Computed values

[DFT (r2SCAN)] LiPt2In4 (P4/mmm): phonon-limited resistivity along the most conductive direction at 300 K = 7.07 μΩ cm, ratio of the largest to the smallest principal resistivity = 1.04, electrical resistivity due to phonon scattering at 77 K, calculated with Ziman's formula and the r2SCAN functional = 1.45 μΩ cm, temperature coefficient of the phonon-limited resistivity at 300 K in r2SCAN = 0.35 % per K, Drude relaxation time at 300 K (r2SCAN) = 11.9 fs, ħω_p (r²SCAN) = 7.59 eV